First-principles data

intermetallic TiWMoNi (F-43m) | PBE | density of states N(E) averaged over approximately E_F ± 0.2 eV 1.281 states/eV per atom | mean Fermi speed 2.588 10⁵ m/s | modulus of rigidity (Hill average) 71.48 GPa | E_VRH 192.9 GPa | elastic modulus C11 276.4 GPa | elastic modulus C12 181.3 GPa